Compound & Symmetry & Theory & Remark & InN–InAs mixing energy (F-43m endmembers as reference) [meV per atom] \\
\hline
In₂AsN & P-4m2, #115 & PBEsol & doubtful: it includes the strain energy of another functional's geometry & 196.5 \\